formula & symmetry & functional & calculated excess of the least direct gap over the band gap by G0W0, before the exciton [eV] \\
\hline
Rb₂GeP₂ & Ibam & G0W0 from r2SCAN & 0.32 \\
ilmenite-type TlSbO₃ & - & G0W0 from r2SCAN & 0.31 \\